- an interstitial N2 molecule in amorphous InGaZnO4 (cooled at 270 K/ps), Fermi level at the conduction band minimum, against N2 gas: HSE (remark: a learned potential made the glass; not checked against measurements; without dispersion) standard deviation over sites beside voids of the formation energy (charge 0) 0.34 eV
- interstitial O2 molecule in amorphous In-Ga-Zn oxide (In:Ga:Zn = 2:1:1), n-type limit with E_F at the CBM, vs. O2 gas: r²SCAN (remark: a learned potential made the glass; not checked against measurements, and a related check on crystals missed; without dispersion) standard deviation over sites beside voids of the formation energy (charge 0) 0.49 eV, standard deviation over sites beside voids of the formation energy (charge -1) 0.28 eV, standard deviation over sites beside voids of the formation energy (charge -2) 0.29 eV
- an interstitial H2 molecule in amorphous In-Zn oxide (In:Zn = 5:1), Fermi level at the conduction band minimum, against H2 gas: HISS (remark: a learned potential made the glass; not checked against measurements) standard deviation over sites beside voids of the formation energy (charge 0, where H2 stays whole) 0.13 eV
- incorporated water (one molecule, as H2O or two hydroxyls) in amorphous In-Ga-Zn-O with [In]:[Ga]:[Zn] = 10:1:1, Fermi level at the conduction band minimum, against water vapour: r²SCAN (remark: a learned potential made the glass; not checked against measurements, and a related check on crystals missed; without dispersion) standard deviation over sites beside voids of the formation energy (charge 0, as two hydroxyls) 0.17 eV, standard deviation over sites beside voids of the formation energy (charge 0, as a whole molecule) 0.44 eV